epsilon-bismuth oxide, uniaxial strain ε = -1% along [100] / evGW0@PBEsol / calculated lowest direct band-gap energy E_dir: 3.202 eV / 50th-percentile optical transition energy: 6.940 eV; vs experiment: unstrained Bi2O3 (β, tetragonal, P-421c): band gap = 2.58 eV